Simulation summary

Task: estimate the HISS result for chlorine at the carbon position neighboring an interstitial hydrogen atom (Cl_C–H_i) in 4H-silicon carbide (P63mc) (on the quasi-cubic site of C, net spin 1 μB at charge +1 and 0 μB at charge 0, in a metastable form at charge 0) (remark: depends on the cell's size; this method missed its lab check).
Answer: transition level ε(+/0) measured from the VBM 3.12 eV and transition level ε(+/0) measured down from the CBM 0.56 eV